Calculated properties

GGA-PBEsol predicts that a neutral Y vacancy defect (VY) (14-fold site) in GaRu4Y5 (#123) (40-atom cell) (remark: doubtful: a label or description may not fit the structure that was computed) has a mean density of states in a window of roughly ±0.4 eV centred on EF of 0.754 states/eV per atom.